DFT results

Task: estimate the r²SCAN result for the (001) facet of cubic CaTiF6 (calcium hexafluorotitanate) in Fm-3m (d_slab = 16.5 Å).
Answer: electron affinity 4.66 eV

Q: What does r²SCAN+D3(BJ) give for a sheet of Lu2PbCl2 in R-3m (1 layer)?
A: The electron affinity is 3.27 eV.